Calculated properties

W contact on Si(111) by r²SCAN with HSE06 band edges → electron barrier 0.54 eV, hole barrier 0.58 eV [observed: W on Si: Schottky barrier for electrons 0.66 eV (n-type, approximate value), Schottky barrier for holes 0.45 eV (p-type)]
Sc_Co at the CoSi2(001)/Si(001) interface with 0.5 ML Co, sheet concentration of 1.69×10¹⁴ atoms/cm² by HSE06 (remark: another sort of site lies lower; a lone dopant may differ; an idealized interface; the same calculation in r2SCAN failed its lab check) → electron barrier 0.29 eV, hole barrier 0.87 eV
Gd3Si5 on H-terminated diamond(001) by r²SCAN with HSE06 band edges (remark: this method failed its lab check; 4f levels left out) → electron barrier 3.47 eV, hole barrier 1.83 eV
Bi(01-12) (R-3m) contact to MgTe2(110) (Pa-3) by r²SCAN+rVV10 with HSE06 band edges (remark: this method failed a lab check: a barrier's change between two metals on one substrate) → electron barrier 1.03 eV, hole barrier 0.71 eV
Pt contact on AlP(110) by r²SCAN with HSE06 band edges (remark: this method failed a lab check: a barrier's change between two contacts on one III–V crystal; this method failed a lab check: a barrier's change between two nitrides or other such compounds on Si or Ge) → electron barrier 0.93 eV, hole barrier 1.33 eV
MnPt(001) (P4/mmm) contact to Si(100) (Fd-3m) by r²SCAN+rVV10 with HSE06 band edges (remark: this method failed a lab check: a barrier's change between two metals on one substrate) → electron barrier 0.63 eV, hole barrier 0.49 eV
AuCu3 on α-Ga2O3(0001) by r²SCAN with HSE06 band edges (remark: this method failed its lab check) → electron barrier 1.77 eV, hole barrier 2.85 eV
Ir(111) bonded to ZrO2(100) (polar orthorhombic hafnia structure) by r²SCAN+rVV10 with HSE06 band edges → electron barrier 2.28 eV
Ho on Cd2SeTe(110) by r²SCAN with HSE06 band edges (remark: this method failed a lab check: a barrier's change between two contacts on one III–V crystal; this method failed a lab check: a barrier's change between two nitrides or other such compounds on Si or Ge; 4f levels left out) → electron barrier -0.27 eV, hole barrier 1.36 eV
Al in place of Si at the interface of CoSi2(110) on Si(110), 1.59×10¹⁴ per cm² by r2SCAN (remark: an idealized interface; this method failed its lab check) → electron barrier 0.35 eV, hole barrier 0.43 eV
Im-3m Ta(110) on R3c LiNbO3(11-20) by r²SCAN+rVV10 with HSE06 band edges (remark: this method failed a lab check: a barrier's change between two metals on one substrate) → electron barrier 0.86 eV, hole barrier 4.18 eV
I41md NbP(101) on Pmn21 AgCu2PS4(110) by r²SCAN+rVV10 with HSE06 band edges (remark: this method failed a lab check: a barrier's change between two metals on one substrate) → electron barrier 1.81 eV, hole barrier 0.69 eV
I4/mcm Cr5B3(001) on Cmcm InI(010) by r²SCAN+rVV10 with HSE06 band edges (remark: this method failed a lab check: a barrier's change between two metals on one substrate) → electron barrier 0.62 eV, hole barrier 0.79 eV
PtSi contact on AlP(001) by r²SCAN with HSE06 band edges (remark: this method failed a lab check: a barrier's change between two contacts on one III–V crystal; this method failed a lab check: a barrier's change between two nitrides or other such compounds on Si or Ge) → electron barrier 0.93 eV, hole barrier 1.33 eV
CoZn13 contact on Ge(111) by r²SCAN with HSE06 band edges (remark: this method failed its lab check) → electron barrier 0.70 eV, hole barrier -0.05 eV
YB12(110) (Fm-3m) contact to Ca2Nb2O7(110) (Fd-3m) by r²SCAN+rVV10 with HSE06 band edges (remark: this method failed a lab check: a barrier's change between two metals on one substrate) → electron barrier 0.42 eV, hole barrier 2.51 eV
RhSi contact on Si(110), with interfacial Al by r²SCAN with HSE06 band edges (remark: this method failed its lab check) → electron barrier 0.61 eV, hole barrier 0.51 eV
Tb on AlGaAs2(110) by r²SCAN with HSE06 band edges (remark: this method failed a lab check: a barrier's change between two contacts on one III–V crystal; this method failed a lab check: a barrier's change between two nitrides or other such compounds on Si or Ge; 4f levels left out) → electron barrier 0.66 eV, hole barrier 1.08 eV
Mo3Ge contact on AlGaAs2(001) by r²SCAN with HSE06 band edges (remark: this method failed its lab check) → electron barrier 0.85 eV, hole barrier 0.89 eV
Ta(100) (Im-3m) contact to Ga2O3(01-12) (R-3c) by r²SCAN+rVV10 with HSE06 band edges (remark: this method failed a lab check: a barrier's change between two metals on one substrate) → electron barrier 0.64 eV, hole barrier 4.00 eV
P in place of Si at the interface of TiSi(001) on Si(111), 1.95×10¹⁴ per cm² by HSE06 (remark: an idealized interface; the same calculation in r2SCAN failed its lab check) → electron barrier 0.24 eV, hole barrier 0.91 eV
amorphous Al0.8Hf0.2O1.6 on top of 1L WSe2 by r²SCAN with hybrid band edges (remark: a learned potential made the glass; this method failed its lab check) → electron barrier 1.613 eV, hole barrier 3.702 eV
TiIr on diamond(111) by r²SCAN with HSE06 band edges (remark: this method failed its lab check) → electron barrier 3.90 eV, hole barrier 1.39 eV
Ir(001) bonded to Sr-terminated SrHfO3(101) (orthorhombic perovskite type) by r²SCAN+rVV10 with HSE06 band edges → electron barrier 2.61 eV
C in place of Si at the interface of NiSi2(111) on Si(111), type A, 1.95×10¹⁴ per cm² by r2SCAN (remark: another sort of site lies lower; a lone dopant may differ; an idealized interface; this method failed its lab check) → electron barrier 0.61 eV, hole barrier 0.17 eV
InTe(100) (Fm-3m) contact to BaMgF4(010) (Cmc21) by r²SCAN+rVV10 with HSE06 band edges (remark: this method failed a lab check: a barrier's change between two metals on one substrate) → electron barrier 3.59 eV, hole barrier 5.87 eV
MoO2(101) (P42/mnm) contact to AlSb(110) (F-43m) by r²SCAN+rVV10 with HSE06 band edges (remark: this method failed a lab check: a barrier's change between two metals on one substrate) → electron barrier 1.16 eV, hole barrier 0.39 eV
1T-TaSe2/1L MoSi2N4 contact by r²SCAN+rVV10 with HSE06 band edges (remark: this method failed a lab check: a barrier's change between two contacts, against spectra) → electron barrier 1.379 eV, hole barrier 0.998 eV
LuSi on Ge(111) by r²SCAN with HSE06 band edges → electron barrier 0.45 eV, hole barrier 0.20 eV
substitutional Sb on the P site at the Au(001)/InP(001) interface, sheet concentration of 1.43×10¹⁴ atoms/cm² by HSE06 (remark: an idealized interface; the same calculation in r2SCAN failed its lab check on Si and Ge) → electron barrier 0.43 eV, hole barrier 0.92 eV
Sr contact on Ga2AsSb(001) by r²SCAN with HSE06 band edges (remark: this method failed a lab check: a barrier's change between two contacts on one III–V crystal; this method failed a lab check: a barrier's change between two nitrides or other such compounds on Si or Ge) → electron barrier -0.17 eV, hole barrier 0.59 eV
Ni(001) bonded to Ta3N5(110) (pseudobrookite type) by r²SCAN+rVV10 with HSE06 band edges → electron barrier 0.53 eV